Simulation summary

PET-OMat-S (machine-learned potential) gives Ta2V3Cr intermetallic [R-3m] (remark: without LO-TO splitting) a highest optical phonon frequency at Γ of 383 cm⁻¹. HSE06 predicts that HfZrMoRh [P4mm] (remark: without LO-TO splitting) has a highest optical phonon frequency at Γ of 219 cm⁻¹. MACE-MPA-0 (machine-learned potential) gives CdGa2SnAs4 (cadmium gallium tin arsenide) [I-42m] a cell volume per atom of 26.5 A^3/atom. PBEsol gives Lu3InS6 (lutetium indium sulfide) [R3] a lowest zone-center optical phonon frequency (negative if imaginary) of 65.00 cm⁻¹, a mean electronic dielectric constant ε∞ of 7.327, an orientationally averaged refractive index in the long-wavelength limit of 2.707 and an optical birefringence (extraordinary minus ordinary) of -0.016.